{"formula": "LaNi2TaO6", "sg": "R3", "xc": "HSE06 hybrid DFT", "elastic modulus C33 [GPa]": 195.3, "elastic modulus C44 [GPa]": 59.87, "highest spin magnetic moment among all atomic sites [Bohr magnetons]": 1.717, "ν_VRH": 0.312, "longitudinal sound velocity v_l (polycrystalline) [km/s]": 5.510, "transverse sound velocity v_t of the polycrystalline aggregate [km/s]": 2.881}
{"formula": "Ag2HfWO6", "sg": "R3", "xc": "HSE06+BSE", "binding energy E_bind of the lowest momentum-direct exciton [eV]": 0.598, "energy of the first bright exciton [eV]": 3.092, "R at 589 nm [%]": 15.62, "refractive index at 589 nm": 2.307}
{"formula": "NbW2Mo8", "sg": "C2/m", "case": "-1.6% equibiaxial strain in (010)", "xc": "HSE06 hybrid DFT", "atomic volume [Å^3/atom]": 15.3}
{"formula": "Fe5Zn", "sg": "Cmmm", "xc": "PBEsol+DMFT", "largest long-lived d-shell local moment in the paramagnetic state [Bohr magnetons]": 2.122, "largest instantaneous d-shell magnetic moment [Bohr magnetons]": 2.505}
{"formula": "ordered Hf0.25Zr0.75Co", "sg": "Pmmm", "xc": "MACE-MPA-0 (machine-learned potential)", "remark": "without LO-TO splitting", "highest Γ-point phonon frequency [cm⁻¹]": 173}
{"formula": "Mg2Hg3ZnS6", "sg": "P3m1", "case": "pressurized to 1 GPa", "xc": "HSE06 hybrid DFT", "volume change [%]": -1.587}
{"formula": "MnRhCl6", "sg": "C2", "case": "magnetic ordering: 120° spiral", "xc": "rev-vdW-DF2", "average nearest-neighbor distance ⟨d_NN⟩ [Å]": 2.322}
{"formula": "CdHg2Zn2Se5", "sg": "R3m", "case": "R3m ordering, 12% unlike pairs", "xc": "r2SCAN meta-GGA", "atomic volume [Å^3/atom]": 26.6}
{"formula": "ordered Ga0.5Al0.5Sb", "sg": "Cm", "xc": "r2SCAN meta-GGA", "calculated bandgap energy [eV]": 0.72}
{"formula": "NaAg2PS4", "sg": "I-42m", "xc": "PET-OMat-S (machine-learned potential)", "Voigt–Reuss–Hill shear modulus [GPa]": 15.79, "isotropic Young's modulus in the Voigt–Reuss–Hill (VRH) scheme [GPa]": 42.05, "elastic modulus C11 [GPa]": 65.37, "elastic modulus C12 [GPa]": 34.54, "elastic modulus C13 [GPa]": 32.91, "elastic modulus C33 [GPa]": 48.08}
{"formula": "Al3B2Sb5", "sg": "I-4m2", "case": "-3% equibiaxial strain in (001)", "xc": "r2SCAN meta-GGA", "atomic volume [Å^3/atom]": 23.8}
{"formula": "SnGe3", "sg": "R3m", "xc": "DFT (PBEsol)", "D(E) averaged from about 0.2 eV below to about 0.2 eV above E_F [states/eV per atom]": 0.064}
{"formula": "CaAlF6", "sg": "Fm-3m", "xc": "DFT-LDA", "E_form [eV/atom]": -3.47}
{"formula": "hafnium(IV) silicate", "sg": "I41/amd", "case": "+1% strain along [001], no Poisson relaxation", "xc": "DFT (PBEsol)", "remark": "doubtful: two programs disagree under PBEsol", "hole effective mass (harmonic mean over directions) [mₑ]": 2.350}
{"formula": "IrCoCu2Al6", "sg": "P3m1", "xc": "r2SCAN meta-GGA", "unit-cell parameter a [Å]": 4.094, "lattice constant c [Å]": 10.04, "mass per unit volume [g/cm^3]": 6.156, "average nearest-neighbor distance ⟨d_NN⟩ [Å]": 2.434, "min. Ir–1NN distance [Å]": 2.416, "maximum first-shell bond length around iridium [Å]": 2.824}
{"formula": "Cu2Sc2Se2TeS", "sg": "P1", "xc": "PET-OMAD-S (machine-learned potential)", "E_form [eV/atom]": -1.02}